DFT results

1. pseudowollastonite-type strontium germanate (C2/c): r2SCAN hole polaron level above the VBM 2.15 eV, self-trapping energy of the hole polaron 0.852 eV